Computed values

crystal & space group & case & method & remark & result \\
\hline
wurtzite AlN with Lu on 16.7% of the cation sites & - & (0001) film at -3% biaxial strain, one quasi-random Al40Lu8N48 cell & DFT (PBEsol) & the same calculation in r2SCAN+rVV10 missed its lab check & high-frequency dielectric constant perpendicular to the c axis 5.04; out-of-plane optical dielectric constant (parallel to c) 5.26 \\
organosilicate glass (SiCOH) with CH3/Si = 1 (Si$_{22}$C$_{22}$O$_{33}$H$_{66}$ model) & - & one CO molecule, static geometry at the minimum-energy site of one simulation cell, centre 2.43 Å from the closest atom of the guest-free glass, closest contact O···H = 2.67 Å & r2SCAN+rVV10 & the glass is a bond-switching model & sum of the net Bader charges of the molecule's atoms -0.01 e; separation of the bonded atoms in the molecule 1.135 Å; Δr$_{max}$ of the host atoms 0.35 Å; glass deformation energy E$_{def}$ 0.03 eV \\
gas-phase dissociative ionization e⁻ + GaMe2Ph → GaMePh + CH3⁺ + 2 e⁻ & - & - & PBE0-D3(BJ)//ωB97X-D3(BJ) & not checked against measurements & thermodynamic energy threshold E$_{thr}$ at 0 K 13.17 eV \\
adlayer of atomic Rh on Rh(211) & - & slab area 1.07 × 10⁻¹⁴ cm² per cell & rev-vdW-DF2 & - & Φ at 0.9 adsorbates per nm² 5.05 eV; average QTAIM (Bader) charge per adsorbate at 0.9 nm⁻² -0.01 e; Φ at 5.6 adsorbates per nm² 5.15 eV; average QTAIM (Bader) charge per adsorbate at 5.6 nm⁻² -0.06 e; Φ at 11.2 adsorbates per nm² 5.16 eV; average QTAIM (Bader) charge per adsorbate at 11.2 nm⁻² -0.03 e \\
clean (110) surface of tungsten & - & methoxo(methyl)bis(methylcyclopentadienyl)hafnium adsorbed on a full inhibitor layer of ethanol (bound by EtOH → C2H5O* + ½ H2; 6.7 per nm²), A = 1.48 nm², P = 10 Pa & transition-state theory on rev-vdW-DF2//r2SCAN+rVV10 & not checked against measurements; with estimated vibrations & log10 of the equilibrium site occupancy (fraction of sites) by the intact molecule at 250 °C, neglecting reactions -9.6 \\
Si on the Al site at the (101)[010] symmetric tilt grain boundary of θ-CuAl$_{2}$ & - & 1.08 solute atoms/nm² & LAK + Landauer transport & the same calculation in r2SCAN missed its lab check on pure metals' clean boundaries; a lower structure of the clean boundary exists; may not be converged & solute-induced increase in specific grain boundary resistance 0.035 fΩ m²; RA 0.712 fΩ m²; mean probability of electron backscattering at the interface 40.5 %; area-normalized Landauer conductance 0.5693 ×10¹⁵ S/m² \\
(010) 180° DW in polar Pca21-phase Hf$_{0.750}$Ti$_{0.250}$O$_{2}$ & - & same tetragonal pattern on both sides, polar layers in registry, one random alloy configuration, 216-site supercell & LDA on r2SCAN+rVV10 geometries & not checked against measurements & domain-wall energy 369 mJ/m²; mean barrier for the wall to move one step, held flat (with oxygen staying in its cation tetrahedron) 198 mJ/m² \\
amorphous MgSiO3 & - & reaction Mg-O + HF → Mg-F + H-O of one molecule with one Mg-O bond, at one 1.86 Å bond picked for a low transition state, with the attacked Mg bonded to 5 O, and the leaving O to 1 Si and 1 Mg at an angle of 148° to the bond & r2SCAN+rVV10 & a learned potential made the glass; the molecule falls apart with no barrier; the attacked bond doesn't fully break & zero-point contribution to the energy of reaction (referenced to the isolated molecule and pristine glass) 0.06 eV \\
Cl-Si(100) surface (2×1, 1 Cl on each dimer atom) & - & etch step (*Si)2(*SiCl)Si• + CF4(g) → (*Si)2(*SiCl)SiF + CF3(g) (the dangling bond taking F from CF4), simulation box with 1.18 nm² in-plane area & rev-vdW-DF2//r2SCAN+rVV10 & not checked against measurements & initial-state adsorption energy E$_{ad}$ (negative for binding) -0.15 eV; E(separated products) − E(separated reactants) -0.18 eV; ΔE$_{rxn}$ from isolated reactants to adsorbed products (before desorption) -0.33 eV; E$_{des}$ of the gaseous product 0.15 eV \\
electron-induced dipolar dissociation of gaseous SnCl$_{2}$Br$_{2}$ into Br⁻ and SnCl$_{2}$Br⁺ & - & - & PBE0-D3(BJ)//ωB97X-D3(BJ) & not checked against measurements & thermodynamic energy threshold E$_{thr}$ at 0 K 8.23 eV \\
bare C54-TiSi2(001) & - & C atom (in C3H9Si; bonded to 3 H and Si; one of 2 alike) of reacted SiHMe3 (split into C3H9Si (on Si and Ti) and H (on Si and Ti)), coverage 0.64 per nm² & r2SCAN on r2SCAN+rVV10 geometries & the thin slab distorts; the surface is metastable, as it has a lower form; other products may be lower & ground-state partial charge on C from Bader analysis -0.76 e; Bader atomic charge q(C) in the core-hole final state, hole charge counted -1.42 e; ΔN$_{Bader}$ of the adsorbate (core-hole state minus ground state, overestimates charge transfer) 0.62; full span of initial-state C 1s XPS shifts within the set of like atoms (highest − lowest) 0.07 eV \\
2H-WSe$_{2}$ & - & interstitial H atom (H$_\text{i}$), 2H phase, experimental lattice parameters, charge state +1, D$_{3h}$ symmetry & r2SCAN meta-GGA & - & average H–W bond length over 3 bonds to the defect H 1.911 Å; total spin magnetic moment 0 μ_B \\
bare TiN(100) versus amorphous SiO2 with 4.1 OH per nm² & - & initial uptake of ZrCl4 after the inhibitor butanethiol (100 Pa; a layer with a one-molecule gap in each cell wherever it stays), precursor at 10 Pa & transition-state theory on rev-vdW-DF2//r2SCAN+rVV10 (no better than guessing on published processes) & this method missed its lab check on sticking probabilities; first steps on ideal surfaces, not a film's selectivity; one patch of a glass that a learned potential made; the slab has a lower form; this approach missed its lab check on selectivity; uptake on TiN(100) is rough & log₁₀ of the uptake-rate ratio of TiN(100) to SiO$_{2}$ at 150 °C -16.9; log₁₀ of the uptake-rate ratio of TiN(100) to SiO$_{2}$ at 250 °C -14.3; log₁₀ of the uptake-rate ratio of TiN(100) to SiO$_{2}$ at 350 °C -12.2 \\
gas-phase reaction MoH6 + NH3 → MoH5(NH2) + H2 & - & - & PBE0-D3(BJ) & not checked against measurements & reaction enthalpy change, ΔH$_{rxn}$ (298 K) -85.2 kJ/mol; molar reaction entropy Δ_rS_m at 298 K and 1 bar -20 J/(mol K) \\
ionizing collision of an electron with a free GeClBr$_{2}$ molecule producing GeBr$_{2}$ + Cl⁺ + 2e & - & - & CCSD(T)//ωB97X-D3(BJ) & not checked against measurements & thermodynamic energy threshold E$_{thr}$ at 0 K 14.88 eV \\
w-AlN:Gd with Gd at 8.33% of cation sites & - & (0001) thin film under 0% biaxial strain, one quasirandom Al$_{44}$Gd$_{4}$N$_{48}$ supercell, monodomain state & DFT-LDA & the same calculation in r2SCAN+rVV10 missed its lab check & out-of-plane d$_{33}$,f of a substrate-clamped film 5.52 pm/V \\
the reaction CH3CHCHC* → CH3CCHC* + H* on Ni/Si-terminated NiSi(111) & - & - & rev-vdW-DF2 & - & d(C–H) at the transition state for the bond being cleaved 1.51 Å; absolute value of the transition-state imaginary frequency, frozen slab 903 1/cm; Q$_{ads}$^TS (Bader, net) -2.18 e; ZPE difference between transition state and initial state -0.18 eV \\
clean (0001)-oriented α-Al$_{2}$O$_{3}$ surface & - & Si atom (in H8NSi3; bonded to 3 H and N; one of 2 alike) of reacted trisilylamine (split into H8NSi3 (on Al and O) and H (on Al)), at a coverage of 0.73/nm² & r2SCAN on r2SCAN+rVV10 geometries & other products may be lower & ground-state partial charge on Si from Bader analysis 2.73 e; Bader atomic charge q(Si) in the core-hole final state, hole charge counted 1.98 e; ΔN$_{Bader}$ of the adsorbate (core-hole state minus ground state, overestimates charge transfer) 0.13; full span of initial-state Si 2p3/2 XPS shifts within the set of like atoms (highest − lowest) 0.05 eV \\
NH$_{2}$/H-terminated AlN(10$\bar{1}$0) (one NH$_{2}$ on each surface Al, one H on each surface N) & - & band of the wag of NH2 bonded to Al and Hf (mixed with the twist of NH2 bonded to Al and Hf; one mode per cell) at the reacting site after the step N-H* + Hf(NMe2)4 → N-Hf(NMe2)3* + HNMe2, computational cell 0.9 nm² in area & r2SCAN+rVV10 & noisy force constants; the product may have lower forms & harmonic frequency 843 1/cm; ν̃_harm with H replaced by ²H 622 1/cm \\
amorphous oxide of In and Ga in the atomic ratio 1:2 & - & Ga atom (with a share of the trapped electrons; neighbours O at 1.88, 1.88 and 1.92 Å; nearest metal In at 2.68 Å; 1.49 Å from the defect) at an O vacancy (charge 0; the missing O was bonded to 2 In and 2 Ga; nearest metals Ga at 1.5 Å, In at 1.9 Å, In at 2.3 Å, Ga at 2.5 Å and Ga at 3.4 Å) & HSE06 on r2SCAN geometries & such values missed their lab check; a learned potential made the glass; the sign means little, as η is near 1 & ⁷¹Ga QCC (C_Q) 16.5 MHz; electric-field-gradient (EFG) asymmetry η 0.93 \\
gas-phase dissociative ionization e⁻ + GaMe(vinyl) → GaMe⁺ + C2H3 + 2 e⁻ & - & - & PBE0-D3(BJ)//ωB97X-D3(BJ) & not checked against measurements & thermodynamic energy threshold E$_{thr}$ at 0 K 9.50 eV \\
the third transition state in the aqueous cleavage of the Si-N bond of Si(NH2)3-N(CH3)2 (a cluster model of SiCN) by water (helped by H3PO4) & - & 3 further explicit waters, etchant at 1 mol/L, associative path; at this point: Si-O forms and H transfer & ωB97M-V/SMD//B3LYP-D4 & - & Si(central)–N(leaving) Wiberg index 0.47; intrinsic atomic orbital partial charge on the central silicon atom 1.71 e; IAO-derived partial atomic charge on the N being displaced -0.47 e; forming-bond Si–O Wiberg index 0.18 \\
a-In–Ga–Zn–O with cation ratio In:Ga:Zn = 2:2:1 & - & O atom (bonded to 2 In and 1 Zn at 1.93 to 2.08 Å), pristine structure from quench run 2 & LAK on r2SCAN geometries & such values missed their lab check; a learned potential made the glass & ¹⁷O NMR quadrupolar coupling parameter C_Q 5.77 MHz \\
Mo & Im$\bar{3}$m, #229 & isolated [111] nanowire with a diameter of 0.47 nm, made, 3 atoms per unit cell, T = 300 K, transport along the wire axis & PBEsol + non-self-consistent spin-orbit coupling on rescaled r2SCAN geometries & not checked against measurements; the relaxation wasn't fully converged; functionals differ widely on its moments & ballistic conductance at -0.2 eV relative to the Fermi level 6.13 G₀; ballistic conductance at -0.1 eV relative to the Fermi level 6.47 G₀; ballistic conductance at +0.1 eV relative to the Fermi level 6.84 G₀; ballistic conductance at +0.2 eV relative to the Fermi level 6.39 G₀ \\